In$_5$AlP$_6$ (P$\bar{4}$m2) | SCAN | calculated smallest direct gap: 1.326 eV
ScTaPd$_2$Sn$_2$ (R3m) | PBEsol | calculated smallest direct gap: 1.091 eV
ordered W$_{0.75}$Mo$_{0.25}$Te$_2$ (Pmm2), (010) in-plane biaxial strain of +1.5% | rev-vdW-DF2 | calculated smallest direct gap: 0.847 eV
ordered WSe$_{1.25}$Te$_{0.75}$ (Cm), +3.6% [100]/[010] shear strain | PBE+D3(BJ) | calculated smallest direct gap: 0.928 eV